[r2SCAN meta-GGA] bixbyite In2O3, tantalum atom occupying an indium lattice site, on the 24d site with 6 O neighbours at a mean 2.19 Å: Bader charge of the Ta atom (defect charge +2) = 3.01 e
[r2SCAN+rVV10] 2H-MoS2 [P6_3/mmc, no. 194], interstitial tantalum: Bader charge of the Ta atom (defect charge +3) = 1.86 e, Bader charge of the Ta atom (defect charge +2) = 1.65 e
[r2SCAN meta-GGA] HfZrO4 [Cmmm], interstitial Ta: Bader charge of the Ta atom (defect charge +5) = 2.96 e, Bader charge of the Ta atom (defect charge +3) = 2.33 e, Bader charge of the Ta atom (defect charge +2) = 1.95 e, Bader charge of the Ta atom (defect charge +1) = 1.61 e, Bader charge of the Ta atom (defect charge 0) = 1.29 e, Bader charge of the Ta atom (defect charge -1) = 1.05 e
[r2SCAN meta-GGA] Cu2O [Pn-3m, no. 224], tantalum atom occupying a copper lattice site: Bader charge of the Ta atom (defect charge +3) = 2.01 e, Bader charge of the Ta atom (defect charge 0) = 1.61 e, Bader charge of the Ta atom (defect charge -1) = 1.69 e, Bader charge of the Ta atom (defect charge -2) = 1.80 e
[r2SCAN meta-GGA] CuAu-ordered GaAlAs2, tantalum atom occupying a gallium lattice site, an ordered alloy: Bader charge of the Ta atom (defect charge +2) = 1.59 e, Bader charge of the Ta atom (defect charge +1) = 1.47 e, Bader charge of the Ta atom (defect charge 0) = 1.29 e